[r2SCAN+rVV10] wurtzite-type GaN with gadolinium substituted on 4.17% of the cation sites, stress-free, one quasi-random Ga46Gd2N48 cell, lowest unconstrained path found for polarization reversal in 48 formula units (remark: 4f levels left out): volume per cation site at the transition state = 23.75 Å^3, c/a ratio in the transition-state geometry = 1.654, theoretical bandgap energy (at the transition state) = 2.15 eV
[r2SCAN+rVV10] Pca2₁ Hf₀.₅Zr₀.₅O₂ with 18.8% Ce on the cation sites, stress-free, one quasi-random Hf13Zr13Ce6O64 cell, uniform polarization reversal through the tetragonal structure: volume per cation site at the transition state = 34.84 Å^3, theoretical bandgap energy (at the transition state) = 2.40 eV
[r2SCAN+rVV10] wurtzite-type Al₀.₆₇Sc₀.₃₃N with yttrium substituted on 8.33% of the cation sites, (0001) film at -3% biaxial strain, one quasi-random Al28Sc16Y4N48 cell, uniform polarization reversal through the layered hexagonal structure: volume per cation site at the transition state = 20.29 Å^3, c/a ratio in the transition-state geometry = 1.395, theoretical bandgap energy (at the transition state) = 1.40 eV
[r2SCAN+rVV10] Zn/Hf co-doped rocksalt GaN with 16.7% Zn and 16.7% Hf on the cation sites, stress-free, one quasi-random Ga32Zn8Hf8N48 cell: volume per cation = 19.92 Å^3
[r2SCAN+rVV10] tetragonal (P42/nmc) HfO2 with Lu on 12.5% of the cation sites and Nb on 12.5% of the cation sites, stress-free, one quasi-random Hf24Lu4Nb4O64 cell: volume per cation = 33.27 Å^3
[r2SCAN+rVV10] non-polar orthorhombic Hf₀.₅Zr₀.₅O₂ (space group Pbcn) doped with 18.8 cat.% Ti, stress-free, one quasi-random Hf13Zr13Ti6O64 cell: volume per cation = 35.41 Å^3
[r2SCAN+rVV10] zinc blende Al0.67Sc0.33N with Ca on 18.8% of the cation sites and compensating vacancies on 6.25% of the N sites, stress-free, one quasi-random Al23Sc16Ca9N45 cell: volume per cation = 25.60 Å^3
[r2SCAN+rVV10] wurtzite-type Al₀.₆₇Sc₀.₃₃N with lanthanum substituted on 16.7% of the cation sites, (0001) film at +3% biaxial strain, one quasi-random Al24Sc16La8N48 cell, uniform polarization reversal through the layered hexagonal structure: volume per cation site at the transition state = 25.04 Å^3, c/a ratio in the transition-state geometry = 1.327, theoretical bandgap energy (at the transition state) = 1.42 eV
[r2SCAN+rVV10] t-HfO₂:Gd (P42/nmc) with 6.25% Gd on the cation sublattice and 1.56% charge-compensating V_O on the O sublattice, clamped to the polar phase's (111) plane at +2% biaxial strain, in its own lowest orientation, one quasi-random Hf30Gd2O63 cell (remark: the tetragonal cell is distorted, and is tetragonal only on average): volume per cation = 33.84 Å^3, σin-plane, mean (+ tensile, − compressive) = 2.2 GPa
[r2SCAN+rVV10] polar orthorhombic (Pca21) Hf0.5Zr0.5O2 with Ge on 6.25% of the cation sites, (001) film at 0% biaxial strain, one quasi-random Hf15Zr15Ge2O64 cell, lowest unconstrained path found for polarization reversal in 32 formula units: volume per cation site at the transition state = 33.56 Å^3, theoretical bandgap energy (at the transition state) = 4.67 eV
[r2SCAN+rVV10] wurtzite-type GaN with scandium substituted on 16.7% of the cation sites, (0001) film at -1% biaxial strain, one quasi-random Ga40Sc8N48 cell, lowest unconstrained path found for polarization reversal in 48 formula units: volume per cation site at the transition state = 23.70 Å^3, c/a ratio in the transition-state geometry = 1.666, theoretical bandgap energy (at the transition state) = 2.52 eV
[r2SCAN+rVV10] Pca2₁ Hf₀.₅Zr₀.₅O₂ with 6.25% Sc on cation sites and 3.12% F on anion sites, stress-free, one quasi-random Hf15Zr15Sc2O62F2 cell: volume per cation = 33.49 Å^3, average polar anion displacement relative to the fluorite structure = 0.286 Å
[r2SCAN+rVV10] Ba-doped monoclinic Hf₀.₅Zr₀.₅O₂ (P21/c) with Ba on 3.12% of cation sites and charge-compensating vacancies on 1.56% of O sites, clamped to the polar phase's (111) plane at +3% biaxial strain, in its own lowest orientation, one quasi-random Zr16Hf15BaO63 cell: volume per cation = 34.31 Å^3, σin-plane, mean (+ tensile, − compressive) = 0.7 GPa
[r2SCAN+rVV10] O-doped rock-salt (Fm3̄m) Al₀.₆₇Sc₀.₃₃N with 6.25% O on the anion sublattice and 2.08% charge-compensating vacancies on the cation sublattice, stress-free, one quasi-random Al31Sc16N45O3 cell: volume per cation = 18.67 Å^3
[r2SCAN+rVV10] t-ZrO₂:Gd (P42/nmc) with 6.25% Gd on the cation sublattice and 1.56% charge-compensating V_O on the O sublattice, clamped to the polar phase's (001) plane at +2% biaxial strain, in its own lowest orientation, one quasi-random Zr30Gd2O63 cell (remark: the tetragonal cell is distorted, and is tetragonal only on average): volume per cation = 35.55 Å^3, σin-plane, mean (+ tensile, − compressive) = 4.3 GPa
[r2SCAN+rVV10] wurtzite-type AlN with scandium substituted on 27.1% of the cation sites, (0001) film at +1% biaxial strain, one quasi-random Al35Sc13N48 cell, uniform polarization reversal through the layered hexagonal structure: volume per cation site at the transition state = 20.36 Å^3, c/a ratio in the transition-state geometry = 1.356, theoretical bandgap energy (at the transition state) = 1.99 eV